We ran r2SCAN+U on double perovskite Sr2CrNbO6 (remark: has imaginary modes; without LO-TO splitting) and found that its highest optical phonon frequency at Γ is 845 cm-1.
We ran r2SCAN+rVV10 on GeSbS in Pnna (at 600 K) and found that its median group speed of heat-carrying modes in the direction of best heat conduction is 1.6 km/s and its median τph (heat carriers, highest-κ direction) is 17 ps.